First-principles data

r2SCAN predicts that a (100) slab of Sc3SnO in P4/mbm, #127 (6.2 Å slab) has a mean nearest-neighbour distance of 2.263 Å, a z_max − z_min of the slab's atomic positions of 5.119 Å and a minimum nearest-neighbour distance of 2.012 Å.
r2SCAN gives a (11-20) slab of Ni2CuIn2 in P3m1, #156 (4.2 Å slab) a mean nearest-neighbour distance of 2.475 Å, a z_max − z_min of the slab's atomic positions of 2.956 Å and a minimum nearest-neighbour distance of 2.408 Å.
r2SCAN gives a (11-20) slab of Mg3Hf2 in R-3m, #166 (11.1 Å slab) a mean nearest-neighbour distance of 3.061 Å, a z_max − z_min of the slab's atomic positions of 9.555 Å and a minimum nearest-neighbour distance of 2.918 Å.
r2SCAN gives a (110) slab of Ti4TaAl5 in P2/m, #10 (5.2 Å slab) a mean nearest-neighbour distance of 2.707 Å, a z_max − z_min of the slab's atomic positions of 4.472 Å and a minimum nearest-neighbour distance of 2.658 Å.
r2SCAN predicts that a (10-10) slab of La3In2Ge in P-3m1, #164 (18.6 Å slab) has a mean nearest-neighbour distance of 3.162 Å, a z_max − z_min of the slab's atomic positions of 17.29 Å and a minimum nearest-neighbour distance of 3.070 Å.
PBEsol predicts that a (010) slab of AgTeI in C2/m, #12 (8.4 Å slab) has a mean nearest-neighbour distance of 2.685 Å, a z_max − z_min of the slab's atomic positions of 6.571 Å and a minimum nearest-neighbour distance of 2.613 Å.
r2SCAN gives a (100) slab of LaZnAs2 in P4/nmm, #129 (6.1 Å slab) a mean nearest-neighbour distance of 2.700 Å, a z_max − z_min of the slab's atomic positions of 4.371 Å and a minimum nearest-neighbour distance of 2.434 Å.
r2SCAN predicts that a (101) slab of Cr3Mn4 in I4/mmm, #139 (8.2 Å slab) has a mean nearest-neighbour distance of 2.269 Å, a z_max − z_min of the slab's atomic positions of 7.284 Å and a minimum nearest-neighbour distance of 2.182 Å.
r2SCAN predicts that a (11-20) slab of MgZn2N2 in P-3m1, #164 (9.9 Å slab) has a mean nearest-neighbour distance of 1.932 Å, a z_max − z_min of the slab's atomic positions of 9.145 Å and a minimum nearest-neighbour distance of 1.825 Å.
r2SCAN predicts that a (11-20) slab of MgSc2Pd4Sn in R-3m, #166 (6.8 Å slab) has a mean nearest-neighbour distance of 2.715 Å, a z_max − z_min of the slab's atomic positions of 4.858 Å and a minimum nearest-neighbour distance of 2.655 Å.
r2SCAN predicts that the (100) surface of La5PSb4 in I4/mmm (9.0 Å film) has a mean nearest-neighbour distance of 3.088 Å, a z_max − z_min of the slab's atomic positions of 7.321 Å and a minimum nearest-neighbour distance of 2.912 Å.
r2SCAN predicts that a (100) slab of VPt7 in I4/mmm, #139 (3.9 Å slab) has a mean nearest-neighbour distance of 2.609 Å, a z_max − z_min of the slab's atomic positions of 2.208 Å and a minimum nearest-neighbour distance of 2.515 Å.
PBEsol predicts that a thin (010)-oriented layer of Hf3Pd2NiGaAl2 (thickness ≈ 12 Å, indexed as {10-10} in the underlying hexagonal cell, Cu substituted for the outermost Pd) has a mean nearest-neighbour distance of 2.574 Å, a thickness excluding van der Waals radii of 10.43 Å and a substituent–host NN distance in the slab of 2.644 Å.
r2SCAN gives a (110) slab of LaNiAu2 in Cmcm, #63 (11.5 Å slab) a mean nearest-neighbour distance of 2.633 Å, a z_max − z_min of the slab's atomic positions of 10.30 Å and a minimum nearest-neighbour distance of 2.530 Å.
r2SCAN+D3(BJ) gives a sheet of Janus SnSSe in P3m1 (2 layers) a mean nearest-neighbour distance of 2.627 Å, a thickness excluding van der Waals radii of 9.142 Å and an average spacing between neighboring layers of 6.103 Å.
r2SCAN gives a (001) slab of LuPb2 in I4/mmm, #139 (11.0 Å slab) a mean nearest-neighbour distance of 3.260 Å, a z_max − z_min of the slab's atomic positions of 9.751 Å and a minimum nearest-neighbour distance of 3.259 Å.
r2SCAN predicts that a (10-11) slab of Sc4HfAl2 in R-3m, #166 (12.3 Å slab) has a mean nearest-neighbour distance of 2.846 Å, a z_max − z_min of the slab's atomic positions of 11.65 Å and a minimum nearest-neighbour distance of 2.748 Å.
PBEsol gives a (100) slab of ordered In0.6Ga0.4Te0.6Se0.4 in I4/mmm, #139 (4.2 Å slab) a mean nearest-neighbour distance of 2.676 Å, a z_max − z_min of the slab's atomic positions of 2.933 Å and a minimum nearest-neighbour distance of 2.418 Å.
r2SCAN gives the (010) surface of VRuO3 in P-1 (8.5 Å film) (remark: doubtful) a mean nearest-neighbour distance of 1.881 Å, a z_max − z_min of the slab's atomic positions of 8.020 Å and a minimum nearest-neighbour distance of 1.706 Å.
r2SCAN predicts that a (11-20) slab of ordered Ga0.5Al0.5As0.5Sb0.5 in R3m, #160 (6.3 Å slab) has a mean nearest-neighbour distance of 2.520 Å, a z_max − z_min of the slab's atomic positions of 4.939 Å and a minimum nearest-neighbour distance of 2.420 Å.
PBEsol gives a (110) slab of VCo2Ga in Fm-3m, #225 (4.0 Å slab) a mean nearest-neighbour distance of 2.283 Å, a z_max − z_min of the slab's atomic positions of 2.499 Å and a minimum nearest-neighbour distance of 2.215 Å.
r2SCAN gives a (010) slab of Ag2ZnF5 in Cmcm, #63 (10.8 Å slab) a mean nearest-neighbour distance of 2.052 Å, a z_max − z_min of the slab's atomic positions of 9.189 Å and a minimum nearest-neighbour distance of 1.900 Å.
HSE06+D3 gives a two-dimensional structure of ordered In0.5Al0.5Cl3 in C2, #5 (thickness of 2 layers) a mean nearest-neighbour distance of 2.355 Å, a thickness excluding van der Waals radii of 8.858 Å and an average spacing between neighboring layers of 6.110 Å.
r2SCAN predicts that a (100) slab of CaCo2Sn2 in I4/mmm, #139 (6.3 Å slab) has a mean nearest-neighbour distance of 2.610 Å, a z_max − z_min of the slab's atomic positions of 5.091 Å and a minimum nearest-neighbour distance of 2.417 Å.
HSE06 predicts that a (101) slab of Fr2PoCl4Br2 in I4/mmm, #139 (12.4 Å slab) has a mean nearest-neighbour distance of 2.899 Å, a z_max − z_min of the slab's atomic positions of 9.785 Å and a minimum nearest-neighbour distance of 2.591 Å.
r2SCAN gives a (111) slab of Hf6Al2N in Fm-3m, #225 (10.0 Å slab) a mean nearest-neighbour distance of 2.396 Å, a z_max − z_min of the slab's atomic positions of 7.602 Å and a minimum nearest-neighbour distance of 2.172 Å.
r2SCAN predicts that the (101) surface of Sc5RhAg4 in P4/mmm (6.5 Å film) has a mean nearest-neighbour distance of 2.763 Å, a z_max − z_min of the slab's atomic positions of 5.928 Å and a minimum nearest-neighbour distance of 2.490 Å.
r2SCAN gives a (11-20) slab of PtAg3 in R-3m, #166 (5.6 Å slab) a mean nearest-neighbour distance of 2.741 Å, a z_max − z_min of the slab's atomic positions of 4.217 Å and a minimum nearest-neighbour distance of 2.652 Å.
r2SCAN gives a (100) slab of Cs2PtHgBr6 in I4/mmm, #139 (11.7 Å slab) a mean nearest-neighbour distance of 2.730 Å, a z_max − z_min of the slab's atomic positions of 11.29 Å and a minimum nearest-neighbour distance of 2.445 Å.
r2SCAN predicts that the (100) surface of MgCoGe in P4/nmm (5.8 Å film) has a mean nearest-neighbour distance of 2.446 Å, a z_max − z_min of the slab's atomic positions of 4.150 Å and a minimum nearest-neighbour distance of 2.297 Å.
r2SCAN gives a (11-20) slab of TaVB4 in P6/mmm, #191 (7.6 Å slab) a mean nearest-neighbour distance of 1.937 Å, a z_max − z_min of the slab's atomic positions of 6.119 Å and a minimum nearest-neighbour distance of 1.710 Å.
r2SCAN predicts that a (100) slab of ordered Cd0.2Hg0.8S0.2Se0.8 in I-4m2, #119 (8.6 Å slab) has a mean nearest-neighbour distance of 2.572 Å, a z_max − z_min of the slab's atomic positions of 7.223 Å and a minimum nearest-neighbour distance of 2.481 Å.